First-principles data

hexagonal Am3AlNiS7 (space group P63) by DFT (r2SCAN) → electrons per atom (filled shells, Ni 3d) 8.5, band centre from the valence band top (filled shells, Ni 3d) -2.57 eV, electrons per atom (filled shells, Al 3p) 1.6, electrons per atom (filled shells, Am 6d) 1.9, electrons per atom (filled shells, Am 5f) 6.4, band centre from the valence band top (filled shells, Am 5f) -0.82 eV
monoclinic Er2CeCs3S6 (space group C2/m) by r2SCAN+rVV10 → electron density of states mass 1.2 m_e, effective density of conduction states at 300 K 3.3e+19 per cm³, distance to the next conduction band of its spin 0.25 eV, hole density of states mass 22 m_e, effective density of valence states at 300 K 2.5e+21 per cm³, distance to the next valence band of its spin 1.95 eV